Simulation summary

According to PBEsol, Hf3C2 in R-3m has an electronic DOS in a window of about ±0.2 eV centered on the Fermi energy of 0.446 states/eV per atom.

At the HSE06 level, the (001) surface of NiSbTe in P213 (6.3 Å film) shows a calculated E_gap of 0.00 eV.